| Compound | Symmetry | System | Theory | Remark | Result |
|---|---|---|---|---|---|
| a-GaZnO (Ga:Zn = 1:2) | - | O vacancy holding one H (charge 0; as H on metal; the missing O was bonded to 1 Ga and 3 Zn; nearest metals Ga at 2.0 Å, Zn at 2.0 Å, Zn at 2.3 Å, Zn at 2.4 Å and Ga at 3.6 Å) | LAK on r2SCAN geometries | not checked against measurements; a learned potential made the glass; this form is never the stable one in HSE06 | standard deviation of the whole ESR pattern from In, Ga and H hyperfine splittings 2.0 mT; standard deviation of the whole ESR pattern from In, Ga and H hyperfine splittings (without the nucleus that adds most) 1.5 mT; participation ratio of the spin (as a share of a cell of about 160 atoms) 0.042 |
| SiH2I on Si-precovered (13.4 nm⁻²) Ni-terminated δ-Ni2Si(100), b<a<c | - | simulation cell of 1.05 nm² in the surface plane | rev-vdW-DF2 | the surface itself rearranges | shortest bond from adsorbate Si to surface Si 2.35 Å; Si-H bond length within the adsorbate 1.49 Å; Si-I bond length within the adsorbate 2.49 Å |
| alpha-aluminium oxide | R-3c | Ga dopant on an Al site neighboring a C dopant on an O site (Ga_Al–C_O), net charge 0, spin quantum number 1, approx. C1 local symmetry | HSE06 | such values missed their lab check; not corrected for spin contamination; values under 150 MHz may be the supercell's | zero-field splitting D (spin-spin part only) 21035 MHz; size of the zero-field splitting E (spin-spin part only) 148 MHz |
| bare Ge(100), with buckled dimers (p(2×2)) | - | In atom (in CH3In; bonded to C, and to 2 Ge of the surface) of the adsorbed product of the step InMe2* → InMe* + Me* (earlier: InMe3 dissociates at its bond to Me), coverage 0.78 per nm² | PBEsol ΔSCF on r2SCAN+rVV10 geometries | its lab check passed, but had no case like this; its calibration, in a metal, may not carry over; the product may have lower forms | core-level In 3d5/2 binding energy (from the vacuum level of the adsorbate-free surface, calibrated to one measured line) 448.92 eV |
| clean Cu(100) | - | ordered monolayer of the phosphonic acid C6H2F5O3P (R-PO(OH)2 → RPO3H* + ½ H2, R = pentafluorophenyl), 2.63 molecules/nm², 1 per cell | rev-vdW-DF2 | this kind of calculation missed its lab check | monolayer thickness (from the uncoated surface's top atom to the molecules', not counting H) 8.3 Å |
| tantalum heminitride | P-31m | Rh dopant on a Ta site (Rh_Ta), chemical potentials bounded by the elemental phases or spontaneous vacancy formation, competing compounds not considered | r²SCAN | not checked against measurements | solution energy (Ta-rich, Rh from bulk Rh) 2.15 eV; solution energy (N-rich, Rh from bulk Rh) 0.61 eV |
| adsorbed SiH3CH3 on NiSi(111) (mixed Ni/Si termination, CH2CHCH2 precoverage 1.7 nm⁻²) | - | simulation cell of 1.16 nm² in the surface plane | rev-vdW-DF2 | - | C-H bond length within the adsorbate 1.10 Å; C-Si bond length within the adsorbate 1.87 Å; longest Si-H bond length within the adsorbate 1.52 Å |
| monoclinic zirconium oxide | - | Y dopant on a Zr site neighboring a C dopant on an O site (Y_Zr–C_O), charge +2, spin 1/2, on the O site with 3 Zr at a mean 2.09 Å, about C1 symmetry, nucleus: Zr with 7 O at 2.10 to 2.23 Å, 2.93 Å from the atom with the most spin | HSE06 | the isotropic part is numerically unsure by about 3 MHz; the isotropic part lacks core polarization | principal ⁹¹Zr hyperfine value (smallest in size) -8.54 MHz; principal ⁹¹Zr hyperfine value (middle in size) -8.72 MHz; principal ⁹¹Zr hyperfine value (largest in size) -15.2 MHz |
| bare m-HfO2(001) surface | - | surface Hf atom (bonded to 4 O, and to C and F of the adsorbate; 0.8 Å below the adsorbate-free surface's top heavy atom) beside intact adsorbed hexafluorobutadiene, adsorbed at an areal density of 0.95/nm² | HSE06 ΔSCF on r2SCAN+rVV10 geometries | its lab check passed, but had no case like this; the surface is metastable, as it has a lower form; at best metastable, as a reacted form is lower; a bond of the surface opens; less sure for a transition metal in a compound | core-level Hf 4f7/2 binding-energy shift (relative to the substrate's own line) -0.12 eV |
| layered hexagonal Al0.75Sc0.25N, held flat, with Hf substituted on 6.25% of cation sites and 2.08% of cation sites left vacant for charge compensation | - | on a wurtzite-phase (0001) template at -3% epitaxial strain, single quasirandom Al32Sc12Hf3N48 supercell | HSE06 on r2SCAN+rVV10 geometries | not checked against measurements | highest filled level relative to the wurtzite film's (aligned at the anions) 0.42 eV; lowest empty level relative to the wurtzite film's (aligned at the anions) -0.16 eV |
| elementary step *Al(CH3CH(CH2)CH3)(Me-amd) → *Al(CH3CH(CH2)CH3) + *Me-amd on the Al/Ru termination of RuAl(110) | - | Me-amd: N,N'-dimethylacetamidinate | rev-vdW-DF2 | this method missed its lab check | activation barrier from the adsorbed reactant 0.26 eV |
| intermediate in the aqueous cleavage of the Si-Cl bond of Si(SiH3)3-Cl (a cluster model of silicon after a halogen's etch) by HF | - | 6 further explicit waters, etchant at 1 mol/L, associative path; at this point: adduct | B3LYP-D4/C-PCM | - | Si-Cl distance (bond to the leaving group) 2.619 Å; Si-F distance (new bond) 1.773 Å; angle between the new bond and the bond to the leaving group 180 degrees |
| ordered Mg0.125Zn0.875Se | F-43m | Bi dopant on a Mg site (Bi_Mg), alloy with ordered site occupancies | HSE06 | - | emission width at 300 K (hole capture at charge 0) 0.43 eV |
| ZB indium(III) phosphide | - | O dopant on a P site neighboring a Mg dopant on an In site (O_P–Mg_In), charge 0, C3v symmetry, atom: the defect's O, with 1 Mg and 3 In as neighbours | r²SCAN | - | single-atom (Einstein) wavenumber (stiffest axis, with all other atoms held) 329 cm-1; single-atom (Einstein) wavenumber (middle axis, with all other atoms held) 268 cm-1; single-atom (Einstein) wavenumber (softest axis, with all other atoms held) 264 cm-1 |
| the gas-phase protolysis SiH2IN(CH3)2 + HI → SiHI2N(CH3)2 + H2 | - | - | PW6B95-D3(BJ)//ωB97X-D3(BJ) | the same calculation in ωB97M-V missed its lab check on activation energies | activation enthalpy at 298 K (from separated reactants, singlet path) 117.9 kJ/mol |
| reaction Ru(hfac)2(CO)2(g) + CH3CH2OH(g) → Ru(s) + 2 Hhfac(g) + CH3CHO(g) + 2 CO(g) | - | Hhfac: hexafluoroacetylacetone (enol), hfac: hexafluoroacetylacetonate | ωB97M(2) with measured sublimation enthalpies | the same calculation in ωB97M-V missed its lab check | reaction enthalpy at 298 K 2.39 eV |
| clean Rh(111) | - | reaction SiCl4 → SiCl3* + Cl* (dissociative adsorption), 0.99 nm² slab cell | RPBE//r2SCAN+rVV10 | not checked against measurements; its electronic state is in doubt; r2SCAN+rVV10's magnetism here may be an artefact | adsorption energy before reaction (negative if bound) 0.69 eV; reaction energy (from the separated reactants to the product) -0.55 eV; reaction energy (from the separated reactants to the product, at the best site found) -0.68 eV |
| elementary step CoH(PF3)4* → Co(PF3)4* + H* on CoSi(100) (Co/Si termination, P precoverage 5.1 nm⁻²) | - | simulation cell of 1.56 nm² in the surface plane | RPBE//rev-vdW-DF2 | - | energy of the transition state relative to the gas-phase reactant 1.90 eV |
| layered hexagonal (held flat) AlN with Mg on 12.5% of the cation sites and Hf on 12.5% of the cation sites, with the dopants filling adjacent basal planes in turn | - | Al36Mg6Hf6N48 supercell, cell shape and volume relaxed to zero stress | LDA | not checked against measurements | energy relative to the wurtzite phase 122.8 meV per formula unit |
| clean TiN(100) surface | - | surface Ti atom (bonded to 5 N, and to S of the adsorbate; level with the adsorbate-free surface's top heavy atom; one of 2 alike) beside reacted SF4 (split into FS (on Ti) and 3 × F (on Ti)), adsorbed at an areal density of 0.86/nm² | r2SCAN+rVV10 | other products may be lower | shortest bond length Ti-N 2.08 Å; longest bond length Ti-N 2.15 Å; bond length Ti-S (to the adsorbate) 2.57 Å |
| 4H-carborundum | - | Ta interstitial (Ta_i), 4H polytype, charge +2, spin 1/2, about Cs symmetry, nucleus: Si with 4 C at 1.84 to 2.01 Å and 1 Ta at 2.51 Å, 2.51 Å from the atom with the most spin, mean of 2 alike | r2SCAN on HSE06 geometries | - | net spin on the atom (in its Voronoi cell) 0.035 electrons |
| a-InZnO (In:Zn = 1:2) | - | Zn atom (bonded to 4 O; 3.03 Å from the defect) at an O vacancy holding two H (charge 0; as two H on metals; the missing O was bonded to 2 In and 2 Zn; nearest metals In at 2.1 Å, Zn at 2.2 Å, Zn at 2.4 Å, In at 2.8 Å and Zn at 3.0 Å) | HSE06 on r2SCAN geometries | such values missed their lab check; a learned potential made the glass; includes a lasting rearrangement of the glass | quadrupole coupling C_Q of ⁶⁷Zn 32.3 MHz |
| Ti2AlC | P63/mmc | Sc diffusing by the vacancy mechanism, substitutional on the Al site, paired with V_Al | RPBE on r2SCAN geometries | the same calculation in r2SCAN missed its lab check; a structure wasn't relaxed in its final electronic state | activation energy of diffusion at a fixed vacancy concentration 0.94 eV |
| NH2/NH-terminated β-Si3N4(0001) (6.0 NH2/nm², 6.0 NH/nm²) | - | etch step (*N)2(*NH)SnF + HF(g) + H2O(g) → (*N)2SnF2···*NH2 + H2O(g) (HF adding across the Sn-N back bond (to *NH), with H2O as the proton's relay; Sn in place of the reacting Si atom), periodic slab with a lateral area of 1.50 nm² | transition-state theory on HSE06-D3(BJ)//r2SCAN+rVV10 | r2SCAN+rVV10 missed its lab check on barriers; a lower path may exist | log10 of the rate constant of crossing the barrier in s⁻¹ (from the adsorbed state, 25 °C) -7.2; log10 of the rate constant of crossing the barrier in s⁻¹ (from the adsorbed state, 250 °C) 1.0; log10 of the rate constant of crossing the barrier in s⁻¹ (from the adsorbed state, 600 °C) 5.4 |
| amorphous indium gallium oxide (In:Ga = 2:1 in atomic ratio) with interstitial oxygen | - | where the defect of charge 0 is a peroxide species, first O coordinated to Ga at 1.92 Å and In at 2.18 Å, second to In at 2.15 and 2.26 Å | r²SCAN | a learned potential made the glass; not checked against measurements, and a related check on crystals missed; a single hole may be bound too weakly; one site in one model | transition level below conduction band (0/-1) 0.38 eV; transition level below conduction band (-1/-2) 0.95 eV; transition level above valence band (0/-1) 1.07 eV; transition level above valence band (-1/-2) 0.50 eV |
| the reactant complex of the gas-phase protolysis RhCl3 + HN(CH3)2 → Rh(N(CH3)2)Cl2 + HCl | - | singlet | r2SCAN-D4//ωB97X-D3(BJ) | not checked against measurements; a ground state's spin is unsure | enthalpy at 298 K relative to the separated reactants -179.6 kJ/mol |
| dissociation SiH2Cl2* → SiHCl2* + H* on the mixed Ru/Si-terminated RuSi(110) surface (CsCl structure) precovered with 6.2 CO per nm² | - | simulation cell of 0.97 nm² in the surface plane | harmonic transition-state theory on rev-vdW-DF2 | this method missed its lab check on clean surfaces' barriers | log10 of the forward rate constant in s⁻¹ (200 °C) 6.3; log10 of the forward rate constant in s⁻¹ (300 °C) 7.5; log10 of the forward rate constant in s⁻¹ (400 °C) 8.3; log10 of the backward rate constant in s⁻¹ (300 °C, per site at unit coverages) 4.5; log10 of the reaction probability per collision from the gas (300 °C, if the layer doesn't block it) -0.2 |
| rearranged form of fluorinated wurtzite ZnO(10-10), with F | - | recoil ejection of F from the surface, primary knock-on atom F in the topmost position, 2 F–Zn bonds to the slab, directed along the normal toward vacuum, 1.34 nm² cell, 0 K | r2SCAN molecular dynamics | not checked against measurements | threshold recoil energy 5.73 eV; ratio of the threshold recoil energy to the frozen-atom removal energy 1.03 |
| carbon | Fd-3m | C self-interstitial neighboring As on a lattice site (C_i–As_C), charge +2, spin 1/2, about Cs symmetry, nucleus: C with 4 C at 1.35 to 1.55 Å, 2.3 Å from the atom with the most spin | PBEsol on HSE06 geometries | - | isotropic ¹³C hyperfine coupling a 34.8 MHz; axial ¹³C hyperfine coupling b (A∥ = a + 2b) 3.19 MHz; net spin on the atom (in its Voronoi cell) 0.021 electrons |
| α-cristobalite SiO2(101) with 4.9 single silanols per nm² | - | C atom (in C9H17N2O3Ti; bonded to 3 H and N; one of 4 alike) of the adsorbed product of the step O-Ti(C5H5)(NMe2)2* + O3 → O-Ti(NMe2)2(C5H5O3)* (earlier: TiCp(NMe2)3 binds at O-H and loses NMe2 as HNMe2), coverage 0.61 per nm² | r2SCAN+rVV10 | the product may have lower forms | shortest bond length C-H 1.09 Å; longest bond length C-H 1.10 Å; bond length C-N 1.45 Å; height above the adsorbate-free surface's top heavy atom 2.0 Å |
| a-InZnO (In:Zn = 1:1) | - | 11 O atoms (those within 4 Å of the defect) at interstitial H (charge -1; as H on metal; nearest metals Zn at 1.7 Å, Zn at 1.8 Å, Zn at 2.8 Å, Zn at 3.1 Å and In at 3.5 Å) | r²SCAN | not checked against measurements; a learned potential made the glass; usually not the lowest form at this charge; without the cell's charged background, about 0.2 eV higher per unit of positive charge | mean initial-state O 1s binding-energy shift (relative to the same atoms without the defect) -0.14 eV |
| Ba-substituted perovskite SrTiO3 (4 Ba on Sr sites per 8 formula units) | - | one quasi-random cell, (111) film at -2% biaxial strain, space group C2/c, pseudocubic axes a ≤ b ≤ c, single domain at 0 K and fixed strain | LDA | the same calculation in r2SCAN+rVV10 missed its lab check; a very soft mode makes the permittivity uncertain normal to the film; functionals disagree over twofold along one direction; functionals disagree on whether it's polar; for one orientation of the dopants; its symmetry isn't settled; omits the quantum motion that keeps real SrTiO3 non-polar | lower bound on the mean static permittivity 990; lower bound on the static permittivity normal to the film 2300; lower bound on the static permittivity along a 1000; lower bound on the static permittivity along b 1000; lower bound on the static permittivity along c 970 |